Calculated properties

According to WC, MgHgS2 (P3m1, #156) ([1-100] axis strained uniaxially by +2.25%) has a calculated E_g (direct) of 0.452 eV.
According to HISS+SOC, In5P2Sb3 (Imm2, #44) has a calculated E_g (direct) of 0.465 eV.
According to HSE, Rb3TeO3F3 (R3, #146) has a calculated E_g (direct) of 4.669 eV.
According to HSE, LaBi4AgS8 (R3m, #160) (fixed LaIn4AgS8 cell) has a calculated E_g (direct) of 2.062 eV.